Simulation summary

* antiperovskite Ca₃SbN, -2% uniaxial strain along [110]: GGA-PBE computed lowest direct band-gap energy E_dir 0.324 eV
* wurtzite magnesium oxide, +3% shear strain between [11-20] and [1-100]: HSE06@PBE computed lowest direct band-gap energy E_dir 5.068 eV; vs lab value: unstrained MgO (Fm-3m): band gap = 7.8 eV (direct)